Simulation summary

EAM (force field) run on orthorhombic Ni4PtCoFe2 (space group #25), +3% uniaxial deformation along [010] finished: ΔE vs. the undeformed cell = 2.907 meV/atom, uniaxial stress σ (positive in tension) = 2.883 GPa
optB86b-vdW run on tetragonal Tc2ThSi2 (space group #139), +0.8% equibiaxial strain in (001) finished: N(E) within ~0.2 eV of EF = 0.972 states/eV per atom, mean biaxial stress (tension positive) = 0.727 GPa
SevenNet-0 (machine-learned potential) run on orthorhombic monocalcium ferrite (space group #63), +1% uniaxial deformation along [001] finished: volume = 11 A^3/atom
HSE06@PBE run on ordered W0.5Mo0.5Te2, two-dimensional crystal, biaxially strained in plane by -1.2% finished: calculated direct band gap = 1.657 eV